First-principles data

At the r2SCAN+D3(BJ) level, Ga2TeSe (space group P63mc) (-0.8% biaxial strain in the (0001) plane) (remark: without LO-TO splitting) shows a top zone-centre optical mode of 303 cm⁻¹.
At the PET-OMat-S (machine-learned potential) level, trigonal MoPd3Si5 (space group P3m1, no. 156) (remark: without LO-TO splitting) shows a top zone-centre optical mode of 345 cm⁻¹.